Calculated properties

compound & space group & expt. & method & result \\
\hline
Mg$_{4}$ReN$_{5}$ & I4 & - & DD-r2SCANH with spin-orbit coupling & calculated VBM–CBM gap 2.21 eV \\
HgNi$_{2}$SbTe$_{2}$ & P6$_{3}$/mmc & - & r2SCAN meta-GGA & G 11 GPa; Young modulus 29 GPa \\
CaZn$_{2}$Ga$_{2}$ & I4/mmm & - & r2SCAN meta-GGA & volume per atom 18.8 Å³ per atom \\
Na$_{2}$Fe$_{2}$TeSe$_{3}$ & #5 & - & r2SCAN meta-GGA & maximum on-site magnetic moment 3.45 Bohr magnetons; magnetisation μ$_{0M}$ 0.00 T; E(lowest non-FM order) − E(FM) -442 meV per magnetic atom \\
Gd2PdSe4 & I-42d & - & r2SCAN meta-GGA & maximum on-site magnetic moment 6.98 Bohr magnetons; magnetisation μ$_{0M}$ 0.00 T; E(lowest non-FM order) − E(FM) -2 meV per magnetic atom \\
corundum (Al$_{2}$O$_{3}$) & - & density 4 g/cm³ (corundum, ruby), cohesive energy 6.342 eV per atom (hexagonal, 0 K) & DFT (PBE) & mass per unit volume 3.87 g/cm³; atomisation energy per atom 6.23 eV/atom \\
La2PdPtBi2 & I-42d & - & HSE06 hybrid DFT & calculated VBM–CBM gap 0.37 eV \\
CsCl-type CsI & Pm-3m & density 4.51 g/cm³ (298 K, unactivated), cohesive energy 127 kcal/mol (eight-coordinate structure) & r2SCAN+rVV10 & mass per unit volume 4.62 g/cm³; atomisation energy per atom 2.92 eV/atom \\